dissociation of an isolated NbF₄Cl molecule into NbF₃Cl and F⁻ upon capture of a free electron by ωB97M-V//ωB97X-D3(BJ) (remark: not checked against measurements) → thermochemical threshold at 0 K 1.70 eV